DFT results

Formula	Symmetry	Case	Method	Remark	Result
SrZnOTe	P6$_3$mc, hexagonal	T/K = 300	r2SCAN meta-GGA	-	median heat-carrier MFP 23 nm; median v$_g$ (heat carriers) 1.9 km/s; median relaxation time τ of the heat carriers 12 ps
SrSi7N10	Pc	-	r2SCAN meta-GGA	-	highest lattice vibrational frequency 1219 cm⁻¹; highest zone-centre LO frequency 1219 cm⁻¹; phonon band centre 581 cm⁻¹; θ$_D$ (from mean phonon frequency) 1115 K; maximum phonon gap width Δω$_{max}$ 15 cm⁻¹; zero-point energy (ZPE) 108.1 meV per atom
Cs2AgNbS4	Fddd	-	r2SCAN+rVV10	without LO-TO splitting	highest optical phonon frequency at Γ 439 cm⁻¹
CsCl-type ZrOs	-	-	r2SCAN meta-GGA	-	wavenumber shift per unit pressure of the highest-lying mode 2.0 cm-1/GPa; γ$_i$ of the highest-frequency mode 2.39; minimum mode Grüneisen parameter for frequencies at or above 50 cm-1 2.39; K$_0$ 218 GPa
Pb$_2$UO$_2$(PO$_4$)$_2$	P$\bar{1}$, triclinic	T/K = 300	r2SCAN meta-GGA	-	phononic part of the thermal conductivity 1.0 W m⁻¹ K⁻¹; κ$_{lat}$ without phonon-isotope scattering 1.0 W m⁻¹ K⁻¹; lattice thermal conductivity at a crystallite size of 100 nm 0.86 W m⁻¹ K⁻¹; phonon thermal diffusivity D$_{ph}$ 0.53 mm²/s; C$_V$ 1.90 MJ/(m³ K); heat-capacity-weighted anharmonic phonon linewidth as a percentage of frequency 3.6
LiPrSn	P6$_3$mc, hexagonal	-	r2SCAN meta-GGA	without LO-TO splitting	highest optical phonon frequency at Γ 397 cm⁻¹
BiCuP$_2$Se$_6$	R$\bar{3}$, rhombohedral	-	r2SCAN+rVV10	without LO-TO splitting	highest optical phonon frequency at Γ 449 cm⁻¹
MgCdS2	I41/amd	-	r2SCAN meta-GGA	-	specific isochoric heat capacity c$_v$ at T = 298 K 0.463 kJ/(kg K)
Rb$_2$Zr(IO$_3$)$_6$	R$\bar{3}$, rhombohedral	-	HSE06 hybrid DFT	-	optical permittivity ε$_{opt}$ 3.53; n 1.88; birefringence 0.020; normal-incidence reflectance below the band gap 0.093; electronic dipole polarizability 49.4 Å³ per formula unit
Be2SnSiAs4	I-4	-	r2SCAN meta-GGA	-	rms atomic displacement of beryllium per Cartesian direction at 298 K 0.095 Å; rms atomic displacement of tin per Cartesian direction at 298 K 0.084 Å; rms atomic displacement of silicon per Cartesian direction at 298 K 0.081 Å; rms atomic displacement of arsenic per Cartesian direction at 298 K 0.080 Å
Sr3AgSbO6	R-3c	-	r2SCAN meta-GGA	-	shortest Sb–O bond length 2.01 Å; shortest Ag–O bond length 2.48 Å; shortest Sr–O bond length 2.55 Å
InRuO4	P2/c	at 600 K	r2SCAN meta-GGA	-	median heat-carrier MFP 26 nm; median v$_g$ (heat carriers) 3.1 km/s; median relaxation time τ of the heat carriers 7.7 ps
beta-V$_2$N	-	-	r2SCAN meta-GGA	-	highest lattice vibrational frequency 672 cm⁻¹; phonon band centre 382 cm⁻¹; θ$_D$ (from mean phonon frequency) 734 K; maximum phonon gap width Δω$_{max}$ 162 cm⁻¹; zero-point energy (ZPE) 71.1 meV per atom; specific isochoric heat capacity c$_v$ at T = 298 K 0.481 kJ/(kg K)
anti-Ruddlesden-Popper Sr$_4$Sb$_2$O	-	electron carriers	HSE06 + spin-orbit coupling	-	maximum PF/τ at 600 K with a Seebeck coefficient of at least 100 μV/K in magnitude 6.7 ×10¹⁰ W/(m K² s); maximum PF/τ at 900 K with a Seebeck coefficient of at least 100 μV/K in magnitude 13 ×10¹⁰ W/(m K² s)
La$_2$MgPtO$_6$	P2$_1$/c, monoclinic	-	r2SCAN meta-GGA	-	La phonon band center 130 cm⁻¹; Mg phonon band center 344 cm⁻¹; Pt phonon band center 199 cm⁻¹; O phonon band center 411 cm⁻¹
thiogallate-type CdAl$_2$S$_4$	-	p-type carriers	HSE06 + spin-orbit coupling	-	Seebeck coefficient (1e+18 cm⁻³ doping, 300 K) 778 uV/K; Seebeck coefficient (1e+19 cm⁻³ doping, 300 K) 579 uV/K; Seebeck coefficient (1e+20 cm⁻³ doping, 300 K) 382 uV/K; Seebeck coefficient (1e+21 cm⁻³ doping, 300 K) 189 uV/K